compound  symmetry  case  functional  remark  result
normal Si-Si bond with an extra O atom near the interface of SiO2 on the (001) face of Si0.75Ge0.25 strained to Si  -  located in Si0.75Ge0.25, interface 1 at a distance of 1.6 Å  HSE06 hybrid DFT  one site in one model; shallow levels aren't counted  stable charge across the gap of Si0.75Ge0.25 0.00 e
HfZrO4  Pc  vacancy of Hf, net spin 1 μB at charge -1 and 0 μB at charge -2  HISS  the host also self-traps holes; such barriers missed their lab check, and real ones can be far lower  Marcus capture barrier (hole capture at charge -2) 0.09 eV
clean Si(100)-p(2×2) asymmetric-dimer surface after addition of 13.5 F/nm²  -  one impact of a neutral 25 eV Kr atom, perpendicular incidence, path 0.72 Å from F lying 1.0 Å above the top and 1.81 Å from Si lying 0.2 Å below the top, slab temperature 0 K  RPBE on r²SCAN geometries  not checked against measurements; a longer run might end differently; one trajectory, not a mean  lasting energy change (of the relaxed slab and whatever left it, at rest, over the untouched slab and the free projectile) 1.58 eV
Al(Me-amd)Cl adsorbed on Al/Cu-terminated η2-CuAl(001) (axes b < c < a)  -  Me-amd: N,N'-dimethylacetamidinate  rev-vdW-DF2  -  shortest bond from adsorbate Al to surface Cu 2.38 Å; shortest bond from adsorbate Al to surface Al 2.86 Å; shortest bond from adsorbate N to surface Al 1.99 Å; shortest bond from adsorbate C to surface Al 2.08 Å; Al-N bond length within the adsorbate 1.95 Å; longest C-N bond length within the adsorbate 1.55 Å
a-InGaZnO (In:Ga:Zn = 2:3:1)  -  O atom (bonded to 2 In, 1 Ga and 1 Zn; 3.04 Å from the defect) at an O vacancy (charge 0; the missing O was bonded to 1 In and 2 Ga; nearest metals Ga at 1.7 Å, Ga at 1.8 Å, In at 2.6 Å, In at 3.2 Å and Zn at 3.5 Å)  LAK on r²SCAN geometries  such values missed their lab check; a learned potential made the glass  quadrupole coupling C_Q of ¹⁷O 3.68 MHz
TaAl3  I4/mmm  D022 structure, in tension along [111], other stresses relaxed  RPBE  -  true tensile stress (at 1% tensile strain) 2.35 GPa; true tensile stress (at 2.5% tensile strain) 5.56 GPa; true tensile stress (at 5% tensile strain) 10.1 GPa; true tensile stress (at 7.5% tensile strain) 13.8 GPa; true tensile stress (at 10% tensile strain) 16.3 GPa; true tensile stress (at 12.5% tensile strain) 17.7 GPa
freestanding (112)-oriented tetragonal ZrO2 (P42/nmc) thin film with a thickness of 8 cation layers  -  indexed to lattice parameters 3.6, 3.6 and 5.2 Å, peroxo groups on both faces, from 1 added O per 37 Å² cell on each  one-shot HSE06 on r²SCAN+rVV10 orbitals and geometries  not checked against measurements; the bare film is only metastable  energy change from the bare film (per O added as a peroxide, taking up O2, negative if favorable) -0.216 eV; change in ionisation energy from the bare film (from the bulk band edge, mean of both faces) 0.36 eV
isolated Pb adatom on Ta(110)  -  -  DFT (PBEsol)  the same calculation in r2SCAN+rVV10 missed its lab check on barriers  hopping diffusion barrier in the easiest direction 0.151 eV
cubic ruthenium aluminide  No. 221  C-H interstitial pair, CsCl-type structure, 108-site supercell, separation 3.38 Å, 1 shared host neighbour, C with 2 Al and 4 Ru neighbours, H with 2 Ru and 2 Al neighbours  r2SCAN meta-GGA  -  change in the relaxation volume on pairing 0.1 Å³; largest displacement of a host atom 0.44 Å; Bader charge of C -1.53 e; shortest C-Al distance 1.93 Å; Bader charge of H -0.52 e; shortest H-Ru distance 1.67 Å
baddeleyite-type hafnium oxide  -  complex of W on the Hf site and Sc on the Hf site, charge 0, spin 1/2, about C1 symmetry, nucleus: O with 1 W at 1.92 Å and 2 Hf at 2.15 to 2.18 Å, 1.92 Å from the atom with the most spin  r²SCAN on HSE06 geometries  -  net spin on the atom (in its Voronoi cell) 0.032 electrons
tetragonal (P42/nmc) Hf0.5Zr0.5O2 co-doped with Gd on 6.25% and Si on 3.12% of the cation sites, with compensating vacancies on 1.56% of the O sites  -  no applied stress, one SQS realization with cell contents Zr15Hf14Gd2SiO63  r²SCAN+rVV10  not checked against measurements  mean optical permittivity 4.83
fluorinated ZnO(10-10) surface of wurtzite, 11.9 F per nm²  -  surface Zn atom (bonded to 2 O and 2 F, and to O of the adsorbate; 2.6 Å below the adsorbate-free surface's top heavy atom) beside intact adsorbed acetic acid, surface coverage 0.75 nm⁻²  r²SCAN ΔSCF on r²SCAN+rVV10 geometries  its lab check passed, but had no case like this; the surface is metastable, as it has a lower form; its calibration, in a metal, may not carry over  core-level Zn 2p3/2 binding energy (from the vacuum level of the adsorbate-free surface, calibrated to one measured line) 1028.37 eV
a-InGaZnO (In:Ga:Zn = 10:1:1)  -  O atom (bonded to 3 In; 3.32 Å from the defect) at an O vacancy with one H 3.1 Å away (charge -1; as H on metal; the missing O was bonded to 4 In; the metals nearest to the vacant site are In at 1.7 Å, In at 1.9 Å, In at 2.2 Å, In at 3.1 Å and In at 3.7 Å)  HSE06 on r²SCAN geometries  such values missed their lab check; a learned potential made the glass; it may ionize in a larger cell; metals trap two of the electrons, and in HSE06 such forms are almost never as stable as charge +1  quadrupole coupling C_Q of ¹⁷O 5.32 MHz
α-Al2O3  R-3c  Ca on Al's site next to Y on Al's site, charge 0, spin 1/2, about C1 symmetry, nucleus: O with 4 Al at 1.85 to 1.99 Å, 2.54 Å from the atom with the most spin  r²SCAN on HSE06 geometries  in a test radical the isotropic part was over 25% off the all-electron value  isotropic ¹⁷O hyperfine coupling a -9.89 MHz; axial ¹⁷O hyperfine coupling b (A∥ = a + 2b) -11.2 MHz
clean iridium (111) surface  -  ordered monolayer of the alcohol C4H10O (R-OH → RO* + ½ H2, R = butyl)  rev-vdW-DF2  this kind of calculation missed its lab check  packing density with the lowest energy per molecule (out of 3.93, 4.49 and 5.24) 3.93 molecules/nm²
aqueous oxidation of the Si-Si bond of SiH-Si at a corner of a ten-atom cage cut from silicon and capped with H, as on a (111) face (a cluster model of silicon) by H2O2 with F⁻  -  extra explicit H2O: 3, etchant: 1 M and preassociated, oxidation: multistep  LC-ωPBE-D3(BJ)/SMD//B3LYP-D4  this method missed its lab check; the change with temperature is unreliable  log10 of the Eyring rate per bond in s⁻¹ (80 °C, 1 mol/L of preassociated etchant) -8.0
Al0.75Sc0.25N in the wurtzite structure with 4.17% C and 4.17% O anion substitution  -  unstressed, one Al36Sc12C2N44O2 SQS, uniform polarity inversion across the flat-layer hexagonal state  r²SCAN+rVV10  -  volume per cation site (at the transition state) 21.38 Å³; c/a ratio (at the transition state) 1.282; computed band gap (at the transition state) 1.9 eV
CH3OH(ads) on CH2CHCH2-precovered Rh(211) with a CH2CHCH2 areal density of 2.8 × 10^14 cm⁻²  -  supercell area of 1.07 nm²  rev-vdW-DF2  -  net Bader charge on the adsorbate 0.01 e; work function change on adsorption -0.19 eV; highest harmonic wavenumber of the adsorbate 3292 cm-1
additional zinc atom in the amorphous Ru46W28N26 matrix  -  seeded in the largest open-volume sites and relaxed, site-averaged  PBEsol on r²SCAN geometries  not checked against measurements; a learned potential made the glass; the glass settled further at some sites; an estimate, as the glass settled further at some sites  solution energy (against bulk Zn) -0.01 eV
chromium at the coincidence-lattice interface between the (001) faces of Mo and TiN  -  one solute per 0.79 nm² of interface, lattice-matched at 8:9 surface cells with a 45° twist, mismatch strain of -0.7% and -0.7% taken up by TiN  DFT (PBEsol)  not checked against measurements; an idealized interface, with no sites tried inside the TiN  segregation energy from a substitutional site in bulk Mo (negative if bound) (most stable site) -0.80 eV
PbZrO3  Pbam  Mo on Zr's site  r²SCAN with HSE06 band edges  less sure for a partly filled d or f shell; the host's gap is unsure  transition level above valence band (+2/+1) 2.23 eV; transition level below conduction band (+2/+1) 1.63 eV
CuCl surface with (110) orientation  -  reaction Cu* + Cl* + HI(g) → CuI* + HCl(g) at a top Cu atom (originally bonded to 3 Cl), 1.60 nm² supercell  ωB97M-V//r²SCAN+rVV10  not checked against measurements; the whole slab distorted, so it may not be the real surface  reaction energy of the ligand's uptake -0.56 eV
regular Si-Si bond with added NH near the interface of Si4O5N2 on Si(001)  -  depth in a-Si4O5N2 = 0.1 Å, relative to interface 2  HISS  one site in one model; a metastable level in HSE06; a lower structure may be missing; the same calculation in HSE06 missed its lab check  transition level above valence band of Si (+2/+1) 0.38 eV
initially bare β-Si3N4(10-10), after adsorbing 6.8 HBr per nm²  -  1.32 nm² cell  HSE06//r²SCAN+rVV10  a rebuilt layer, which a real surface needn't reach  shift of the vacuum level from the unmodified surface (against the potential deep in the slab) -0.48 eV
H2C2O4-mediated scission of the Mo–O bond of the MoO3 cluster model MoO2(OH)-OMoO2OH in water  -  3 additional explicit water molecules, 1 M etchant, pathway in which the metal first binds the incoming group  LC-ωPBE-D3(BJ)/SMD//B3LYP-D4  this method missed its lab check; no saddle was found, so a constrained structure stands in for it; includes the metal's uptake of water; the metal may hold too few waters; forms with a further bridge, which can be much lower, were left out  Gibbs energy of the second transition state relative to the separated reactants (Mo-O forms, 25 °C) 23.4 kJ/mol
single Au adatom on monolayer h-BN under 3% of biaxial tension  -  -  r²SCAN+rVV10  -  distance to the nearest B atom (at the easiest hop's saddle) 2.40 Å; height above the clean surface's outermost atom (at the easiest hop's saddle) 2.47 Å; Bader charge (at the easiest hop's saddle) -0.06 e; magnitude of its Hirshfeld spin moment (at the easiest hop's saddle) 0.79 μB
interstitial Si in the subsurface of Al-terminated Al3Ti(110)  -  1.4 × 10¹⁴ Si atoms/cm², most stable position in the 2.15–5 Å depth range  rev-vdW-DF2  metastable, as a structure with a displaced host atom lies over 1 eV lower  vibrational frequency of Si in the fixed host (lowest of three modes) 329 cm⁻¹; vibrational frequency of Si in the fixed host (middle of three modes) 341 cm⁻¹; vibrational frequency of Si in the fixed host (highest of three modes) 381 cm⁻¹
aqueous-phase scission of the scandium–nitrogen bond in ScF2(H2O)-NHSc(OH)2(H2O) (a molecular model for ScN) by HCl  -  3 extra explicit H2O, [preassociated etchant] = 1 M, via initial coordination of the entering group to the metal  PBE0-D3(BJ)/SMD//B3LYP-D4  this method missed its lab check; the change with temperature is unreliable; the metal has fewer neighbors than in many solids, so may react far more easily than its film; the metal may hold too few waters; ωB97M-V's barriers on metals are below measured ones; forms with a further bridge, which can be much lower, were left out  log10 of the Eyring rate per bond in s⁻¹ (80 °C, 1 mol/L of preassociated etchant) 5.2
silica  -  struck Si lattice atom, α-quartz form, 0 K, 180-atom system, one knock-on event transferring 35.7 eV in the [-0.06 -0.94 1 0.29] direction to an atom with 4 bonded O neighbours, aimed 48° away from one, initial line of flight missing the O site 1.1 Å ahead by 1.2 Å  r²SCAN molecular dynamics  -  kinetic energy of the struck atom (at 412.98 fs) 0.11 eV
Ga2O3 (amorphous)  -  O atom (bonded to 3 Ga; 2.69 Å from the defect) at an O vacancy holding two H (charge 0; as two H on metals; the missing O was bonded to 3 Ga; nearest metals Ga at 1.8 Å, Ga at 1.9 Å, Ga at 2.0 Å, Ga at 2.8 Å and Ga at 3.2 Å)  HSE06 on r²SCAN geometries  such values missed their lab check; a learned potential made the glass  quadrupole coupling C_Q of ¹⁷O 6.50 MHz
wurtzite AlN  P63mc  Si on Al's site next to a vacancy of Al, charge +1, spin 3/2, about C1 symmetry, nucleus: N with 3 Al at 1.87 to 1.89 Å, with the most spin  DD-PBE0 on HSE06 geometries  the ground state is unsure  isotropic ¹⁴N hyperfine coupling a 9.04 MHz; axial ¹⁴N hyperfine coupling b (A∥ = a + 2b) 12.5 MHz; quadrupole coupling eQVzz/h of ¹⁴N 5.64 MHz; net spin on the atom (in its Voronoi cell) 0.842 electrons
bixbyite indium oxide  No. 206  Cd on the In site, In site, CN = 6 (O), d_avg = 2.19 Å, M = 2 μB (q = +1), 1 μB (q = 0)  DD-r²SCAN  the same atoms are lower as another defect; such values missed their lab check  vertical emission energy if radiative (electron capture at charge +1) 1.52 eV; vertical photoionization energy (electron release from charge 0) 3.32 eV